Computed values

Compound, System, Method, Remark, Energy relative to the polar phase at that lattice [meV per formula unit]
bulk monoclinic (P21/c) ZrO2, "clamped to the polar phase's lattice in its (001) plane, twofold axis a along the polar phase's long axis", r2SCAN+rVV10, not checked against measurements, -30